Crystal  System  Functional  Remark  Result
amorphous Si$_3$N$_4$ with 4.3×10¹⁴ cm⁻² NH$_2$ and 4.3×10¹⁴ cm⁻² NH  reaction HfI4 → HfI3* + I*, supercell area of 1.16 nm²  ωB97M-V//r²SCAN+rVV10  r2SCAN+rVV10 missed its lab check on barriers; its edge-sharing tetrahedra may be unusually reactive; one patch of a glass that a learned potential made; the saddle may be that of another motion; the slab has a lower form  TS energy relative to separated reactants -0.69 eV
amorphous SiO2 with 4.1 OH per nm²  reaction O-H* + ZnEt2 → O-ZnEt* + C2H6 (ZnEt2 = diethylzinc) at a full inhibitor layer of (dimethylamino)trimethylsilane (bound by SiMe3(NMe2) + H* → SiC3H9* + C2H7N; 2.8 per nm²), 1.45 nm² cell  rev-vdW-DF2//r²SCAN+rVV10  not checked against measurements; one patch of a glass that a learned potential made; the slab has a lower form  TS energy relative to separated reactants 0.73 eV; E$_a$ from the adsorbed state 1.19 eV; reaction energy to the adsorbed products, relative to the separated reactants -1.17 eV; net reaction energy with reactants and products at infinite separation -0.95 eV
amorphous Al$_2$O$_3$ film surface with an areal OH density of 7.2/nm²  reaction CoCp(CO)2 → Co(C5H5)(CO)* + CO (CoCp(CO)2 = dicarbonyl(cyclopentadienyl)cobalt), supercell area of 1.11 nm²  HSE06-D3(BJ)//r²SCAN+rVV10  r2SCAN+rVV10 missed its lab check on barriers; its electronic state is in doubt; one patch of a glass that a learned potential made; the slab has a lower form  TS energy relative to separated reactants 0.45 eV
clean ruthenium (0001) surface  reaction Ru(dmbd)(CO)3 → C9H9O3Ru* + H* (by C-H scission; Ru(dmbd)(CO)3 = tricarbonyl(2,3-dimethylbutadiene)ruthenium) at a full inhibitor layer of aniline (bound by aniline → C6H6N* + ½ H2; 1.9 per nm²), supercell area of 1.57 nm²  r²SCAN+rVV10  not checked against measurements; an unconfirmed saddle; other bonds change too  TS energy relative to separated reactants -2.53 eV; TS energy on the inhibited surface relative to that on the uninhibited surface, each at its best site 1.32 eV
amorphous HfO$_2$ film surface with an areal OH density of 6.7/nm²  reaction [C2H3O2]* + HfCp2Me2 → Me* + [C2H3O2]Hf(C5H5)2Me* (HfCp2Me2 = bis(cyclopentadienyl)dimethylhafnium) at a full inhibitor layer of acetic acid (bound by AcOH + OH* → C2H3O2* + H2O; 6.7 per nm²), less one molecule per cell,, supercell area of 1.19 nm²  rev-vdW-DF2//r²SCAN+rVV10  not checked against measurements; an unconfirmed saddle; one patch of a glass that a learned potential made  TS energy relative to separated reactants 0.95 eV; E$_a$ from the adsorbed state 1.58 eV
clean tungsten (110) surface  reaction Hf(NEtMe)4 → Hf(NEtMe)3* + NEtMe* (Hf(NEtMe)4 = tetrakis(ethylmethylamido)hafnium) at a full inhibitor layer of acetic acid (bound by AcOH → C2H3O2* + ½ H2; 7.4 per nm²), less one molecule per cell,, supercell area of 1.48 nm²  optB88-vdW//r²SCAN+rVV10  not checked against measurements; from a constrained structure, not a true saddle; the inhibitors move aside, over an unknown barrier  TS energy relative to separated reactants 4.42 eV; E$_a$ from the adsorbed state 5.20 eV; TS energy on the inhibited surface relative to that on the uninhibited surface, each at its best site 7.10 eV